First-principles data

surface-fluorinated rutile-type GeO2(110) with initial F densities of 5.6 nm⁻² (terminal) and 5.6 nm⁻² (bridging), after HF adsorption to 0.9 nm⁻², surface area of 1.07 nm² per cell; r2SCAN+rVV10 (remark: sensitive to the slab's thickness); mean Bader charge (added H bonded to 1 F) 0.74 e; mean H-F bond length (added H bonded to 1 F) 0.930 Å